DFT results

GaP2N3 [Cmcm]
functional: DFT-LDA
remark: doubtful: it includes the strain energy of another functional's geometry
E_form: 0.01 eV per atom

scandium yttrium nitride ScYN2 [C2]
functional: PET-OMAD-S (machine-learned potential)
E_form: -1.93 eV per atom

zirconium sulfide ZrS2 [Pca21]
functional: GGA-PBEsol
E_form: -1.53 eV per atom
experiment: ZrS2 (hexagonal, P-3m1): formation enthalpy -577.4 kJ/mol (298 K)

Li-Cd-Zn compound Li6CdZn [R-3m]
functional: MACE-MPA-0 (machine-learned potential)
E_form: -0.14 eV per atom